Calculated properties

Q: What does perturbation theory (r2SCAN) give for cadmium beryllium telluride (Cd₄BeTe₅) (I4̄)?
A: The high-frequency dielectric constant used as input to AMSET is 7.5.

Task: estimate the perturbation theory (r2SCAN) result for Sn₂TeSe (Pmc2₁) (temperature: 600, bands: hse06, carriers: electrons, doping: 19).
Answer: high-frequency dielectric constant used as input to AMSET 18.4

Task: estimate the perturbation theory (r2SCAN) result for RhSbTe (P2₁3) (temperature: 600, bands: hse06, carriers: electrons, doping: 19).
Answer: high-frequency dielectric constant used as input to AMSET 23.2

Task: estimate the perturbation theory (r2SCAN+U) result for silver copper oxide (AgCu₃O₂) (R3̄m) (temperature: 900, bands: hse06, carriers: electrons, doping: 19).
Answer: high-frequency dielectric constant used as input to AMSET 6.9

Task: estimate the perturbation theory (r2SCAN) result for thallium bismuth ditelluride (R3m) (temperature: 300, bands: hse06, carriers: holes, doping: 19).
Answer: high-frequency dielectric constant used as input to AMSET 17.4

Q: What does perturbation theory (r2SCAN) give for zirconium tin selenide (ZrSn₂Se₄) (Pbam) (temperature: 900, bands: hse06, carriers: electrons, doping: 19)?
A: The high-frequency dielectric constant used as input to AMSET is 9.9.

Q: What does perturbation theory (r2SCAN) give for barium cadmium tin phosphide (BaCdSnP₂) (R3̄m) (temperature: 600, bands: hse06, carriers: holes, doping: 19)?
A: The high-frequency dielectric constant used as input to AMSET is 14.5.

Task: estimate the perturbation theory (r2SCAN+U) result for 2H-BaNiO3 (P63/mmc) (temperature: 600, bands: hse06, carriers: electrons, doping: 19).
Answer: high-frequency dielectric constant used as input to AMSET 5.5

Q: What does perturbation theory (r2SCAN) give for pyrite-type magnesium ditelluride (temperature: 600, bands: hse06, carriers: electrons, doping: 19)?
A: The high-frequency dielectric constant used as input to AMSET is 8.8.

Task: estimate the perturbation theory (r2SCAN) result for Ra2AuP (Fm-3m) (temperature: 600, bands: hse06, carriers: electrons, doping: 19).
Answer: high-frequency dielectric constant used as input to AMSET 14.1

Task: estimate the perturbation theory (r2SCAN) result for Bi₃SbS₆ (R3̄m) (temperature: 900, bands: hse06, carriers: holes, doping: 19).
Answer: high-frequency dielectric constant used as input to AMSET 12.5

Q: What does perturbation theory (r2SCAN) give for AgGaTe2 (I-42d) (temperature: 600, bands: hse06, carriers: holes, doping: 19)?
A: The high-frequency dielectric constant used as input to AMSET is 10.0.

Q: What does perturbation theory (r2SCAN) give for Si2Te3 (Cm) (temperature: 600, bands: hse06, carriers: electrons, doping: 19)?
A: The high-frequency dielectric constant used as input to AMSET is 6.5.

Task: estimate the perturbation theory (r2SCAN) result for Zn₂SnSiAs₄ (I4̄2m) (temperature: 900, bands: hse06, carriers: electrons, doping: 19).
Answer: high-frequency dielectric constant used as input to AMSET 12.7

Task: estimate the perturbation theory (r2SCAN) result for barium bismuth oxide (Ba₄Bi₂O) (I4mm).
Answer: high-frequency dielectric constant used as input to AMSET 8.8

Task: estimate the perturbation theory (r2SCAN) result for SnGeTe₂ (R3m) (temperature: 300, bands: hse06, carriers: electrons, doping: 19).
Answer: high-frequency dielectric constant used as input to AMSET 39.5

Task: estimate the perturbation theory (r2SCAN) result for rubidium auride (Fm3̄m) (temperature: 300, bands: hse06, carriers: holes, doping: 19).
Answer: high-frequency dielectric constant used as input to AMSET 4.0

Task: estimate the perturbation theory (r2SCAN) result for LaOSe (I4₁/acd) (temperature: 900, bands: hse06, carriers: electrons, doping: 19).
Answer: high-frequency dielectric constant used as input to AMSET 6.6

Task: estimate the perturbation theory (r2SCAN) result for CsGaP2 (P21) (temperature: 900, bands: hse06, carriers: holes, doping: 19).
Answer: high-frequency dielectric constant used as input to AMSET 6.6

Task: estimate the perturbation theory (r2SCAN) result for Tl₂GeTe₃ (P2₁/c) (temperature: 600, bands: hse06, carriers: holes, doping: 19).
Answer: high-frequency dielectric constant used as input to AMSET 15.7

Q: What does perturbation theory (r2SCAN) give for AgGaTeS (Pna2₁) (temperature: 900, bands: hse06, carriers: electrons, doping: 19)?
A: The high-frequency dielectric constant used as input to AMSET is 8.0.

Q: What does perturbation theory (r2SCAN) give for germanium(II) iodide (P6₃/mmc) (temperature: 600, bands: hse06, carriers: electrons, doping: 19)?
A: The high-frequency dielectric constant used as input to AMSET is 6.8.

Q: What does perturbation theory (r2SCAN+U) give for wulfenite (lead(II) molybdate) (temperature: 900, bands: hse06, carriers: electrons, doping: 19)?
A: The high-frequency dielectric constant used as input to AMSET is 4.9.

Q: What does perturbation theory (r2SCAN) give for Ce₂CdN₂Se₂ (P4₂/nmc)?
A: The high-frequency dielectric constant used as input to AMSET is 10.5.